DFT results

[MACE-MPA-0 (machine-learned potential)] Ga6Te3SeS2, two-dimensional crystal: E_mix (reference: Ga2TeSe and Ga2TeS sheets of the same type) = -0.747 meV per atom